Computed values

- PdK₂P₂ (#63): r2SCAN+rVV10 formation enthalpy -0.43 eV per atom